Computed values

transition-state theory with Eckart tunneling on CCSD(T)//ωB97X-D3(BJ) predicts that the gas-phase protolysis MoO2Cl2 + (CH3)2NNH2 → MoO2(CH3N(CH3)NH)Cl + HCl (remark: the same calculation in ωB97M-V missed its lab check on rates; its basis overbinds saddles with such heavy atoms, so the barrier is probably too low) has a log10 of the high-pressure-limit rate constant (cm³ molecule⁻¹ s⁻¹) at 100 °C of -17.0, a log10 of the high-pressure-limit rate constant (cm³ molecule⁻¹ s⁻¹) at 200 °C of -16.7, a log10 of the high-pressure-limit rate constant (cm³ molecule⁻¹ s⁻¹) at 300 °C of -16.5 and a log10 of the high-pressure-limit rate constant (cm³ molecule⁻¹ s⁻¹) at 400 °C of -16.3.
ωB97M-V//ωB97X-D3(BJ) predicts that gaseous BMe2(AsH3) (name: (arsine)dimethylboron) (remark: not checked against measurements; the neutral has a lower form) has a vertical ionization energy of 5.73 eV, an adiabatic ionization energy (AIE) of 5.26 eV and an electron affinity (adiabatic, anion rearranged) of 3.53 eV.
r²SCAN predicts that C-site N at an a-type TED in SiC (No. 186) (4H polytype, Burgers vector 1/3⟨11-20⟩, line along [0001], glide plane (1-100), lowest core structure found, one defect per 10.1 Å of line) (remark: not checked against measurements) has an ε(+1/0) − E_VBM,bulk at the core of 0.73 eV and an ε(0/-1) − E_VBM,bulk at the core of 1.17 eV.
r²SCAN+rVV10//rev-vdW-DF2 predicts that the reaction Ti(NH2)CpCl* → TiCp(NH)Cl* + H* on N/Ti-terminated TiN(100) (remark: the same calculation in rev-vdW-DF2 missed its lab check) has an E_a from the adsorbed reactant of 1.06 eV.
optB88-vdW//rev-vdW-DF2 predicts that CH2NH2 surface species on a Mo3Si(110) slab with silicon termination (remark: the same calculation in rev-vdW-DF2 missed its lab check) has a formation energy (gas-phase references: CH4, NH3, H2) of 0.24 eV.
r²SCAN+rVV10//rev-vdW-DF2 predicts that the reaction [CH3][N]1[Si]2[N]([CH3])[C]12[CH3]* → cyclo[C(CH3)(NCH3)N(CH3)Si]* on Ru(10-11) (remark: not checked against measurements; a bond is so stretched that an adsorbate may be little more than its pieces; a pose with a barely broken bond is lower) has a reaction energy at infinite separation of the adsorbed species of -0.31 eV.
r²SCAN on r²SCAN+rVV10 geometries predicts that a Si atom (in C6H18N3Si; bonded to 3 N, and to O of the surface) of the adsorbed product of the step O-H* + SiH(NMe2)3 → O-Si(NMe2)3* + H2 on α-cristobalite SiO2(101) with 4.9 single silanols per nm² (coverage 0.61 per nm²) (remark: the product may have lower forms) has a net Bader charge of the silicon atom in the ground state of 3.11 e, a final-state Bader charge of Si, including the core-hole charge of 3.15 e and a ΔN_Bader of the adsorbate (core-hole state minus ground state, overestimates charge transfer) of 0.20.
r²SCAN+rVV10//rev-vdW-DF2 gives the reaction AlCpCl2* → AlCl2* + (Cp)* on Al/Rh-terminated RhAl(110) (remark: the same calculation in rev-vdW-DF2 missed its lab check) an E_a from the adsorbed reactant of 0.41 eV and an E_TS relative to the gas-phase reactant of -2.58 eV.
r²SCAN gives an O atom (bonded to 2 Ga and 1 Zn at 1.83 to 1.93 Å) in reduced-density amorphous InGaZnO4 (ρ = 5.24 g cm⁻³) (defect-free, quenched sample 3) (remark: such values missed their lab check; a learned potential made the glass) a ¹⁷O C_Q of 4.15 MHz and an asymmetry parameter η of the electric field gradient tensor of 0.54.
LAK on r²SCAN geometries gives an In atom (bonded to 5 O; 3.78 Å from the defect) at an O vacancy (charge +2; the missing O was bonded to 3 In and 1 Zn; nearest metals In at 2.3 Å, In at 2.3 Å, Zn at 2.6 Å, In at 2.6 Å and In at 3.7 Å) in amorphous In-Ga-Zn oxide (In:Ga:Zn = 5:1:3) (remark: such values missed their lab check, which had only other elements; a learned potential made the glass; the sign means little, as η is near 1) a QCC C_Q for In-115 of 122 MHz.
RPBE//r²SCAN+rVV10 gives the reaction SiH2* → SiH* + H* (decomposition of an adsorbed fragment; the group's H moves to a surface Si atom that is two bonds from its site) bridging the two atoms of one dimer (Si and Si) on Si(001)-(2×1) with no spectator adsorbates around the reaction site (2.36 nm² cell) (remark: not checked against measurements; the path was followed in a higher electronic state) an E_rxn of 0.20 eV.
RPBE//r²SCAN+rVV10 predicts that an inhibitor layer of pyridine (bound by pyridine → C5H4N* + H*) on bare C54 TiSi2(001) surface (1.57 nm² cell) (remark: r2SCAN+rVV10 missed its lab check on layers' densities and losses; the slab has a lower form) has a reaction energy per additional molecule on increasing the coverage from 0 to 0.6 nm⁻² of 0.00 eV, a reaction energy per additional molecule on increasing the coverage from 0.6 to 1.3 nm⁻² of -0.75 eV, a reaction energy per additional molecule on increasing the coverage from 1.3 to 1.9 nm⁻² of -0.26 eV, a reaction energy per additional molecule on increasing the coverage from 1.9 to 2.6 nm⁻² of 0.16 eV, a reaction energy per additional molecule on increasing the coverage from 2.6 to 3.2 nm⁻² of 0.17 eV and a reaction energy per additional molecule on increasing the coverage from 3.2 to 3.8 nm⁻² of 0.79 eV.
r²SCAN-D4//ωB97X-D3(BJ) predicts that electron-impact ion-pair formation of Pb⁺ and Cl⁻ from gas-phase PbCl (remark: not checked against measurements) has a thermochemical onset at 0 K of 6.89 eV.
HSE06 on r²SCAN geometries gives a Ga atom (with a share of the trapped electrons; neighbours O at 1.81, 1.91 and 1.96 Å; nearest metal Ga at 2.48 Å; 1.55 Å from the defect) at an O vacancy (charge 0; the missing O was bonded to 4 Ga; nearest metals Ga at 1.5 Å, Ga at 1.8 Å, Ga at 2.3 Å, Ga at 2.3 Å and Ga at 3.4 Å) in amorphous Ga2O3 (a-Ga2O3) (remark: such values missed their lab check; a learned potential made the glass) a ⁷¹Ga C_Q of -34.6 MHz and an asymmetry parameter η of the electric field gradient tensor of 0.27.
PBE0-D3(BJ)//ωB97X-D3(BJ) predicts that gaseous TiCl(NMe2)2 (name: chlorobis(dimethylamido)titanium) (remark: not checked against measurements) has a vertical ionization energy of 6.66 eV, an adiabatic ionization energy (AIE) of 6.51 eV and a VEA of 0.06 eV.
ωB97M-V//ωB97X-D3(BJ) gives the gas-phase ion-pair formation e⁻ + SnCl(NMe2) → SnCl⁺ + NMe2⁻ + e⁻ (remark: not checked against measurements) a thermochemical onset at 0 K of 9.41 eV.
r²SCAN-D4/SMD//B3LYP-D4 predicts that Ge cluster model Ge(GeH3)2(OH)-GeH3 undergoing Ge-Ge oxidation by HO2⁻ in water (3 further explicit waters, etchant at 1 mol/L, one-step oxidation) (remark: this method missed its lab check; ωB97M-V's barriers for Ge and SiGe are far above those from measured etch rates) has an activation free energy at 25 °C (largest rise from the reactants or any earlier minimum) of 39.2 kJ mol⁻¹ and a log10 of the reaction rate per bond in 1/s from the Eyring equation at 25 °C with 1 M etchant of 5.9.
ωB97M-V//r²SCAN+rVV10 gives the reaction O-H* + HfCpCl3 → O-HfCl3* + CpH (HfCpCl3 = trichloro(cyclopentadienyl)hafnium) at a full inhibitor layer of bis(dimethylamino)dimethylsilane (bound by SiMe2(NMe2)2 + H* → SiC4H12N* + C2H7N; 1.7 per nm²), less one molecule per cell, on amorphous HfO2 surface bearing 6.7 OH groups per nm² (1.19 nm² cell) (remark: not checked against measurements; a higher saddle may lie on the way; an unconfirmed saddle; one patch of a glass that a learned potential made; other bonds change too) an E_TS − E(separated reactants) of -1.09 eV, an E_TS − E_IS, with the adsorbed state as initial state (IS) of 0.34 eV and a ΔE_TS, inhibited minus uninhibited surface, each at its best site of 0.04 eV.
ωB97M-V/SMD//B3LYP-D4 with no outer waters predicts that the reduction half-reaction [MoO(OH)2(H2O)3]⁺ + H⁺ + e⁻ ⇌ [Mo(OH)3(H2O)3]⁺ in aqueous solution (remark: this method missed its lab check; the method's mean absolute error on like measurements is 0.49 V) has an E°_red (vs. SHE) of -0.08 V.
r²SCAN on HSE06 geometries predicts that an Al-for-La substitution (Al_{La}) in hexagonal La2O3 (No. 164) (charge +1, spin 1/2, about Cs symmetry, nucleus: La with 7 O at 2.35 to 2.74 Å, 2.74 Å from the atom with the most spin, mean of 2 alike) has an atomic spin population (Voronoi partitioning) of -0.006 electrons.
DD-r²SCAN gives the vacancy-H pair (V_{Ga}–H_{i}) in wurtzite GaN (net spin 1 μB at charge +1 and 2 μB at charge 0) (remark: the spin is unsure; may be a broken-symmetry spin state; such values missed their lab check) an E_rel (q = +1, from the q = 0 geometry) of 0.66 eV, a Huang–Rhys factor S for relaxation in charge state +1 from the geometry of charge state 0 of 17, a 1D effective phonon energy ħΩ, charge +1, +1/0 CCD of 34 meV, an E_rel (q = 0, from the q = +1 geometry) of 0.54 eV, a Huang–Rhys factor S for relaxation in charge state 0 from the geometry of charge state +1 of 14 and a 1D effective phonon energy ħΩ, charge 0, +1/0 CCD of 33 meV.
r²SCAN predicts that the 13 non-hydroxyl O atoms (those within 4 Å of the defect) at interstitial H (charge -1; as a hydroxyl; nearest metals Zn at 2.4 Å, Ga at 2.4 Å, Zn at 2.6 Å, Ga at 2.9 Å and Zn at 3.2 Å) in a-In–Ga–Zn–O with cation ratio In:Ga:Zn = 1:3:6 (remark: not checked against measurements; a learned potential made the glass; it may ionize in a larger cell; metals trap two of the electrons, and in HSE06 such forms are almost never as stable as charge +1; without the cell's charged background, about 0.2 eV higher per unit of positive charge) has a mean initial-state O 1s core-level shift (CLS) in binding energy vs. the same atoms without the defect of -0.33 eV.
transition-state theory on r²SCAN+rVV10 gives the reaction Si-O + NH3 → Si-NH2 + H-O of one molecule with one Si-O bond in FSG dielectric (SiOF) with [F] = 7 at.% (Si36F8O68) (at one 1.63 Å bond picked for a low transition state and for a low product, with the attacked Si bonded to 4 O, and the leaving O to 2 Si at an angle of 123° to the bond) (remark: not checked against measurements; the glass is a bond-switching model; other bonds change too; may be several orders of magnitude too high; includes the molecule's move from another atom, where it may react more easily; no tunnelling or back reaction) a log10(k/s⁻¹) at 25 °C, with the molecule already next to the bond of -0.7.
r²SCAN gives an In atom (bonded to 6 O; to 5 O without the defect; 2.86 Å from the defect) at interstitial H (charge -1; as a hydroxyl; nearest metals Ga at 2.6 Å, In at 2.7 Å, In at 2.8 Å, In at 2.9 Å and Zn at 2.9 Å) in a-In–Ga–Zn–O with cation ratio In:Ga:Zn = 1:4:1 (remark: such values missed their lab check, which had only other elements; a learned potential made the glass; metals trap two of the electrons, and in HSE06 such forms are almost never as stable as charge +1; includes a lasting rearrangement of the glass) a QCC C_Q for In-115 of -203 MHz and an asymmetry parameter η of the electric field gradient tensor of 0.59.
a collision-limit estimate on PBE0-D3(BJ) gives the gas-phase reaction GeMe3(NiPr2) → GeMe3 + NiPr2 (remark: not checked against measurements) an upper bound on log10(k∞/s⁻¹) at 200 °C of -11.5, an upper bound on log10(k∞/s⁻¹) at 300 °C of -6.0 and an upper bound on log10(k∞/s⁻¹) at 400 °C of -2.2.
transition-state theory on r²SCAN+rVV10 gives the reaction HfCl4 → HfCl3* + Cl* at a full inhibitor layer of (dimethylamino)dimethyl(octyl)silane (bound by SiMe2(nOct)(NMe2) → SiC11H26N* + CH3*; 1.3 per nm²), less one molecule per cell, on pristine W(110) (1.48 nm² cell, gas at 10 Pa) (remark: not checked against measurements; with estimated vibrations) a log10 of the frequency factor for reaction of the adsorbed molecule in s⁻¹ at 250 °C of 13.1 and a decadic logarithm of the rate coefficient in s⁻¹ for reaction out of the adsorbed state at 250 °C of 12.1.
RPA@PBEsol//r²SCAN+rVV10 gives atomic F adsorbed on a free sheet of graphene (coverage 0.77 per nm²) (remark: not checked against measurements) an adsorption energy (negative if bound) of -1.00 eV.
r²SCAN gives the Σ5 (310)[001] symmetric tilt CSL boundary in L1₂ Al3Sc with Sc substituted by Al (substituting on the most compressed Sc site, one antisite atom per 1.06 nm²) (remark: not checked against measurements) an E_seg relative to a substitutional site in bulk Al3Sc (negative if bound) of -0.12 eV.
a collision-limit estimate on ωB97M(2)//PBE0-D3(BJ) gives the gas-phase reaction [La(iBu)3]2 → 2 La(iBu)3 (remark: not checked against measurements) an upper bound on log10(k∞/s⁻¹) at 200 °C of -0.3, an upper bound on log10(k∞/s⁻¹) at 300 °C of 3.1 and an upper bound on log10(k∞/s⁻¹) at 400 °C of 5.6.
r²SCAN + harmonic transition-state theory predicts that regular O atom near the a-Al2O3/a-In3GaZn2O8 interface (1.1 Å into the amorphous In3GaZn2O8 from interface 1, total charge +1, reaction: O-H → H on another O, sought towards the channel's middle) (remark: one path at one site in one model; may include a change elsewhere in the stack; only H's modes are counted; no tunnelling; not checked against measurements) has a hydrogen-to-deuterium isotope effect on the forward reaction rate at 125 °C of 3.4, a hydrogen-to-deuterium isotope effect on the forward reaction rate at 400 °C of 2.3, a KIE (k_H/k_D) of the reverse reaction at 125 °C of 3.5 and a KIE (k_H/k_D) of the reverse reaction at 400 °C of 2.3.
detailed balance with unit sticking on r²SCAN+rVV10//rev-vdW-DF2 gives Co(acac)3 adsorbed on Co/Si-terminated CoSi(100) (acac: acetylacetonate) (remark: the same calculation in rev-vdW-DF2 missed its lab check on binding energies; the slab's lower magnetic state isn't used) a base-10 logarithm of the desorption rate constant in s⁻¹ at 200 °C of -5.9, a base-10 logarithm of the desorption rate constant in s⁻¹ at 300 °C of -1.1 and a base-10 logarithm of the desorption rate constant in s⁻¹ at 400 °C of 2.2.
RPBE//rev-vdW-DF2 gives PH3/CoAl(110) with mixed Al/Co termination (remark: the same calculation in rev-vdW-DF2 missed its lab check) an adsorption energy E_ads (negative = bound) of -1.16 eV.